Computed values

Q: What does r²SCAN give for Li₂CuTaO₄ in P2/c, No. 13?
A: The V/N is 11 Å³/atom.

Q: What does r²SCAN, of the electrons alone, at long wavelengths give for NaAcO2 in R-3m?
A: The RI is 1.872 and the birefringence δ is 0.201.

Task: estimate the PBEsol, for the best-conducting or the mean polarisation result for Zr3Si2 in P4/mbm (wavelength: 633, thickness: 10).
Answer: energy of the lowest-lying plasmon mode for the most conducting or the mean polarization 17.37 eV

Task: estimate the a learned potential, harmonic, on a structure that the potential relaxed and DFT didn't result for LaMgAg in P6̄m2, No. 187.
Answer: lowest Γ-point optical phonon frequency from a machine-learned potential (negative if imaginary) 79 cm^-1, maximum phonon frequency at Γ from a machine-learned interatomic potential (no NAC) 224 cm^-1, phonon ω_min over cell-doubling q (ML potential, < 0 if imaginary) -21 cm^-1, most negative phonon frequency (MLIP, 0 if no imaginary modes) -21 cm^-1 and phonon ω_max (MLIP) 232 cm^-1

Task: estimate the self-consistent phonons (a learned potential corrected by PBEsol, on DFT's structure as the potential relaxed it when warm) result for RbTlO₂ in R3̄m, No. 166 (temperature: 300).
Answer: lowest static phonon frequency in the superlattice at 300 K (SCPH, PBEsol-corrected potential) 38 cm^-1, static-limit frequency of the softest cell-doubling zone-boundary mode at 300 K from SCPH with a PBEsol-corrected interatomic potential 38 cm^-1, lowest static ω_opt(Γ) (SCPH, 300 K, PBEsol-corrected potential) 68 cm^-1, static-limit frequency of the lowest optical phonon at Γ, if it is IR-active, at 300 K from SCPH with a PBEsol-corrected interatomic potential 68 cm^-1, σ^A(300 K) from SCPH with the geometry optimized by a PBEsol-corrected ML potential 0.29 and volume per atom at 300 K (SCPH, PBEsol-corrected ML potential) 16.88 Å³/atom

Task: estimate the GGA-PBE result for Ti₂InB in P6₃/mmc, No. 194.
Answer: formation energy -0.4 eV/atom

Q: What does r²SCAN give for Zr₃AsSe₃ in Pm3̄m, No. 221?
A: The current spin polarisation (positive for majority spin) is 0.0 %, the lowest intraband plasma frequency over all polarization directions is 4.74 eV, the maximum plasma frequency over all directions is 4.74 eV, the resistivity scaling figure of merit ρ_0 × λ is 14.6 10⁻¹⁶ Ω m², the resistivity × electron MFP, best axis is 14.6 10⁻¹⁶ Ω m² and the resistivity–mean free path product along the least favorable axis is 14.6 10⁻¹⁶ Ω m².

Task: estimate the r²SCAN+rVV10, for the best-conducting or the mean polarisation result for Nb₃Ga₂ in P4/mbm, No. 127.
Answer: energy of the lowest-lying plasmon mode for the most conducting or the mean polarization 19.29 eV

Q: What does r²SCAN give for MoTeO₆ in P1, No. 1 (nonmagnetic calculation)?
A: The formation energy is -1.5 eV/atom.

Task: estimate the DFT-LDA result for LiScIrAs in F4̄3m, No. 216.
Answer: V/N 14 Å³/atom

Task: estimate the r²SCAN result for Y2Po3O9 in C2.
Answer: formation energy -2.1 eV/atom

Task: estimate the r²SCAN result for NaYS₂ in R3̄m, No. 166.
Answer: crystallographic density D_x 3.23 g/cm3, decomposition energy (negative if stable) -163 meV atom⁻¹ and cohesive energy 4.92 eV/atom

Task: estimate the an independent-particle absorption spectrum (r²SCAN, shifted to HSE06's gap) result for Cu₂GeS₃ in Cmc2₁, No. 36.
Answer: E(α = 1 μm⁻¹) 1.52 eV, ion-clamped dielectric constant within the independent-particle approximation (IPA) 8.73, IPA birefringence Δn(0) in the static limit 0.128, index of refraction n(λ → ∞) at the independent-particle level 2.96, spread in the absorption edge across light polarizations 0.05 eV and calculated absorption onset relative to the band gap 0.02 eV

Task: estimate the r²SCAN result for W2ReB12 in Cmcm.
Answer: V/N 8 Å³/atom

Q: What does r²SCAN+rVV10 give for La2MgGe2 in P4/mbm?
A: The crystallographic density D_x is 5.75 g/cm3, the decomposition energy (negative if stable) is -30 meV atom⁻¹, the cohesive energy is 4.54 eV/atom and the total DOS at the Fermi energy is 0.34 per eV per atom.

Task: estimate the r²SCAN+rVV10 result for Li₂PdI₆ in C2/m, No. 12.
Answer: static dielectric constant ε_0 11

Task: estimate the r²SCAN result for NaZnGe in P6₃/mmc, No. 194.
Answer: crystallographic density D_x 4.60 g/cm3, decomposition energy (negative if stable) 89 meV atom⁻¹, cohesive energy 2.22 eV/atom and total DOS at the Fermi energy 0.33 per eV per atom

Q: What does r²SCAN+rVV10 give for Ce3SnC in Pm-3m?
A: The net spin moment is 0.5 μB/atom.

Task: estimate the the Bethe-Salpeter equation (on r²SCAN's bands, from G0W0's gap) result for K₂Ga₂As₂O₇ in Imm2, No. 44 (gap: G0W0).
Answer: calculated lowest dipole-allowed excitonic transition energy (using the G_0W_0 gap) 5.02 eV

Q: What does r²SCAN give for CaNb₂O₃(PO₄)₂ in C2/c, No. 15?
A: The formation energy is -2.9 eV/atom.

Task: estimate the r²SCAN result for HfNbP in Pnma, No. 62.
Answer: V/N 17 Å³/atom

Task: estimate the r²SCAN result for Th₄Sb₃ in I4̄3d, No. 220.
Answer: net spin moment 0.3 μB/atom

Q: What does r²SCAN+rVV10 give for CaPb₂P₂ in P6₃/mmc, No. 194?
A: The formation energy is -0.6 eV/atom.

Task: estimate the r²SCAN+rVV10 result for ScHfTe₄I in Pmm2, No. 25.
Answer: energy width of the hyperbolic regime 0.00 eV, CIELAB chroma 4, CIE L* 63, redness (a*) 1, CIE b* -3 and fraction of incident solar radiation absorbed by a flat surface 65 %